First-principles data

Compound & Symmetry & Case & Functional & Calculated lowest direct bandgap [eV] & Total energy per atom referenced to zero strain [meV per atom] & Mean in-plane normal stress in the tension-positive convention [GPa] \\
\hline
BiSbAlS$_{4}$Br & Cm & (001)-plane biaxial strain: -1.6% & HSE06+D3(BJ) & 2.278 & 3.735 & -1.726 \\